{"formula": "α-copper indium diselenide", "case": "Sn_In, 25% Sn-doped", "xc": "PBE", "lattice constant a [Å]": 5.898, "lattice constant c [Å]": 11.89, "mean distance from the doped site to its 4 nearest neighbours [Å]": 2.759, "change in volume per atom [%]": 1.666}
{"formula": "15R-SiC", "sg": "R3m", "case": "Al substituting for Si (site 1 of 5), 1 in 20", "xc": "PBEsol", "lattice constant a [Å]": 3.084, "lattice constant c [Å]": 38.00, "mean distance from the doped site to its 4 nearest neighbours [Å]": 1.977, "change in volume per atom [%]": 0.809}
{"formula": "PbSnS2 (lead tin sulfide)", "sg": "Amm2", "xc": "r2SCAN+rVV10", "lattice constant a [Å]": 4.146, "lattice constant b [Å]": 4.101, "lattice constant c [Å]": 11.64}
{"formula": "PdPb2", "sg": "I4/mcm", "case": "Sn substituting for Pb, 1 in 16", "xc": "PBE", "lattice constant a [Å]": 6.999, "lattice constant c [Å]": 5.936, "mean distance from the doped site to its 15 nearest neighbours [Å]": 3.436, "change in volume per atom [%]": -0.614}
{"formula": "Ca2AsH", "sg": "P4/mmm", "xc": "PBEsol", "lattice constant a [Å]": 4.702, "lattice constant c [Å]": 3.841}
{"formula": "Sr2HfTiO6 (strontium hafnium titanium oxide)", "sg": "I4/m", "xc": "PBEsol", "lattice constant a [Å]": 5.610, "lattice constant c [Å]": 8.067}
{"formula": "NaV2O4", "sg": "P2/m", "case": "Li substituting for Na, 1 in 4", "xc": "PBE", "lattice constant a [Å]": 5.000, "lattice constant b [Å]": 2.909, "lattice constant c [Å]": 5.893, "mean distance from the doped site to its 6 nearest neighbours [Å]": 2.389, "change in volume per atom [%]": -1.428}
{"formula": "LaYAl2O6", "sg": "R32", "xc": "PBEsol", "lattice constant a [Å]": 5.321, "lattice constant c [Å]": 12.88}
{"formula": "PtS", "sg": "P42/mmc", "case": "As substituting for S, under -1% of biaxial strain in the (001) plane, 1 in 16", "xc": "PBEsol", "lattice constant a [Å]": 3.439, "lattice constant c [Å]": 6.175, "mean distance from the doped site to its 4 nearest neighbours [Å]": 2.371, "change in volume per atom [%]": 0.913}
{"formula": "GaAl2P3 (gallium aluminum phosphide)", "sg": "P1", "case": "Sn_Al (site 2 of 4), 1 out of 8", "xc": "PBE", "lattice constant a [Å]": 3.958, "lattice constant b [Å]": 6.393, "lattice constant c [Å]": 10.33, "mean distance from the doped site to its 4 nearest neighbours [Å]": 2.570, "change in volume per atom [%]": 2.451}
{"formula": "KCuTiN2", "sg": "P-4m2", "xc": "PBEsol", "lattice constant a [Å]": 3.550, "lattice constant c [Å]": 6.134}
{"formula": "MoSiO4", "sg": "Cmmm", "xc": "PBEsol", "lattice constant a [Å]": 6.343, "lattice constant b [Å]": 6.548, "lattice constant c [Å]": 2.686}
{"formula": "AlInGaPSb2", "sg": "P21", "case": "Si substituting for Ga, 1 in 4", "xc": "r²SCAN", "lattice constant a [Å]": 6.097, "lattice constant b [Å]": 6.084, "lattice constant c [Å]": 9.526, "mean distance from the doped site to its 4 nearest neighbours [Å]": 2.624, "change in volume per atom [%]": 0.560}
{"formula": "InGa3As4 (indium gallium arsenide)", "sg": "Amm2", "case": "Sn_Ga (site 1 of 2), 1 out of 12", "xc": "r²SCAN", "lattice constant a [Å]": 4.113, "lattice constant b [Å]": 8.265, "lattice constant c [Å]": 11.65, "mean distance from the doped site to its 4 nearest neighbours [Å]": 2.652, "change in volume per atom [%]": 2.477}
{"formula": "zinc silicate", "sg": "I-42d", "case": "Ag_Zn, 1 out of 8", "xc": "PBE", "lattice constant a [Å]": 7.222, "lattice constant c [Å]": 6.512, "mean distance from the doped site to its 4 nearest neighbours [Å]": 2.179, "change in volume per atom [%]": 2.600}
{"formula": "Ti4AlC2As", "sg": "P-6m2", "case": "Ga_Al, 1 out of 4", "xc": "r²SCAN", "lattice constant a [Å]": 3.126, "lattice constant c [Å]": 12.85, "mean distance from the doped site to its 12 nearest neighbours [Å]": 2.998, "change in volume per atom [%]": -0.195}
{"formula": "ScInN2", "sg": "P2/m", "case": "O substituting for N (site 3 of 4), 1 in 12", "xc": "r²SCAN", "lattice constant a [Å]": 5.593, "lattice constant b [Å]": 3.262, "lattice constant c [Å]": 7.984, "mean distance from the doped site to its 6 nearest neighbours [Å]": 2.348, "change in volume per atom [%]": 0.403}
{"formula": "NaSn2As2", "sg": "R-3m", "case": "Ge substituting for As, 1 in 14", "xc": "PBE", "lattice constant a [Å]": 4.081, "lattice constant c [Å]": 27.85, "mean distance from the doped site to its 3 nearest neighbours [Å]": 2.723, "change in volume per atom [%]": 0.271}
{"formula": "Ag-Au compound AgAu", "sg": "R-3m", "case": "Cu_Ag, 1 out of 16", "xc": "PBEsol", "lattice constant a [Å]": 2.869, "lattice constant c [Å]": 14.03, "mean distance from the doped site to its 12 nearest neighbours [Å]": 2.830, "change in volume per atom [%]": -0.823}
{"formula": "Ti-Au compound TiAu4", "sg": "I4/m", "xc": "r²SCAN", "lattice constant a [Å]": 6.529, "lattice constant c [Å]": 3.985, "density [g/cm³]": 16.34, "mean distance to the nearest neighbour [Å]": 2.811, "shortest distance between two atoms [Å]": 2.802, "expt.": "a = 6.485, c = 4.002 Å (tI10)"}
{"formula": "PbSnSSe", "sg": "R3m", "xc": "PBE", "lattice constant a [Å]": 4.265, "lattice constant c [Å]": 21.02, "density [g/cm³]": 6.573, "mean distance to the nearest neighbour [Å]": 2.953, "shortest distance between two atoms [Å]": 2.941}
{"formula": "Ta-Ni compound TaNi2", "sg": "I4/mmm", "xc": "PBEsol", "lattice constant a [Å]": 3.135, "lattice constant c [Å]": 7.795, "expt.": "a = 3.16, c = 7.95 Å (Cr2Al type, X-ray powder diffraction)"}
{"formula": "tin carbide", "sg": "P3m1", "case": "O_C (site 1 of 3), 1 out of 12", "xc": "PBE", "lattice constant a [Å]": 3.588, "lattice constant c [Å]": 9.246, "mean distance from the doped site to its nearest neighbour [Å]": 1.454, "change in volume per atom [%]": 1.581}
{"formula": "Bi4S3Se3", "sg": "C2/m", "xc": "PBE+D3(BJ)", "lattice constant a [Å]": 18.80, "lattice constant b [Å]": 4.078, "lattice constant c [Å]": 7.063, "density [g/cm³]": 7.225, "mean distance to the nearest neighbour [Å]": 2.813, "β of the conventional cell [°]": 97.07}
{"formula": "Mg2PBr", "sg": "R3m", "case": "Si_P, 1 out of 7", "xc": "PBE", "lattice constant a [Å]": 4.298, "lattice constant c [Å]": 21.57, "mean distance from the doped site to its 4 nearest neighbours [Å]": 2.580, "change in volume per atom [%]": 1.379}
{"formula": "MgZn3O4 (magnesium zinc oxide)", "sg": "P3m1", "case": "Fe_Zn (site 2 of 3), 1 out of 12", "xc": "PBEsol", "lattice constant a [Å]": 3.255, "lattice constant c [Å]": 10.38, "mean distance from the doped site to its 4 nearest neighbours [Å]": 1.958, "change in volume per atom [%]": 0.360}
{"formula": "Cu3Au-type Pt3Pb", "case": "Sb_Pb, 1 out of 8", "xc": "PBEsol", "lattice constant a [Å]": 4.063, "mean distance from the doped site to its 12 nearest neighbours [Å]": 2.842, "change in volume per atom [%]": -0.371}
{"formula": "Cu2InGaO4 (copper indium gallium oxide)", "sg": "P-3m1", "case": "Si_In, 1 out of 4", "xc": "PBEsol", "lattice constant a [Å]": 3.096, "lattice constant c [Å]": 11.47, "mean distance from the doped site to its 6 nearest neighbours [Å]": 1.828, "change in volume per atom [%]": -3.229}
{"formula": "ScZnGaO4 (scandium zinc gallium oxide)", "sg": "R3m", "xc": "LDA", "lattice constant a [Å]": 3.242, "lattice constant c [Å]": 25.26}
{"formula": "W3MoS8", "sg": "Pmm2", "case": "Br substituting for S (site 1 of 4), 1 in 16", "xc": "PBE+D3(BJ)", "lattice constant a [Å]": 3.155, "lattice constant b [Å]": 12.21, "lattice constant c [Å]": 5.464, "mean distance from the doped site to its 3 nearest neighbours [Å]": 2.635, "change in volume per atom [%]": 0.909}
{"formula": "rock-salt hafnium mononitride", "sg": "Fm-3m", "xc": "PBE", "lattice constant a [Å]": 4.543, "density [g/cm³]": 13.63, "mean distance to the nearest neighbour [Å]": 2.272, "shortest distance between two atoms [Å]": 2.272, "expt.": "a = 4.525 Å (rock-salt), density 13.7 g/cm³"}
{"formula": "erlichmanite (osmium disulfide)", "xc": "PBE", "lattice constant a [Å]": 5.656, "expt.": "a = 5.62 Å (erlichmanite (pyrite type), synthetic)"}